{"formula": "bare Ru(0001)", "case": "reaction C5H14NSi* + H2 → SiMe3(NMe2) + H* at a full inhibitor layer of (dimethylamino)trimethylsilane (bound by SiMe3(NMe2) → SiC5H14N* + ½ H2; 1.9 per nm²), 1.57 nm² cell", "xc": "r2SCAN+rVV10", "remark": "this method missed its lab check on layers' densities and losses", "reaction energy to the adsorbed products, relative to the separated reactants [eV]": -0.58, "E(separated products) − E(separated reactants) [eV]": 0.61, "gaseous product desorption energy [eV]": 1.19}